Computed values

When Ca3BAsO3 (space group P6_3/mmc) is calculated with DFT-PBEsol, the atomic volume is 16.6 Å³/atom. When CrCu8 (space group I4/mmm) is calculated with HSEsol, the atomic volume is 12.0 Å³/atom. We ran hybrid DFT (HSE06) on ZrNiCuSi2 (space group I-4m2) and found that its atomic volume is 13.9 Å³/atom. We ran PET-MAD-S 1.6 (machine-learned potential) on Na4AuCl3 (space group Pm-3m) and found that its atomic volume is 23.2 Å³/atom.